First-principles data

With PBEsol, we obtain for BaCaSb (space group P4/nmm) (remark: without LO-TO splitting) a top zone-centre optical mode of 204 1/cm. With LDA, we obtain for BaPrAlO4 (space group I4mm) a maximum atom-resolved spin moment of 1.965 μ_B. With HSE06, we obtain for PbFeCu (space group P4/nmm) (on the lattice of CuFeSb) a DOS within ~0.2 eV of EF of 0.349 states/eV per atom, a spin polarization near EF of -27.24 % and a maximum atom-resolved spin moment of 2.941 μ_B. With PBEsol, we obtain for Rh2UGe2 (space group Fmmm) a cell volume per atom of 16.8 A^3/atom.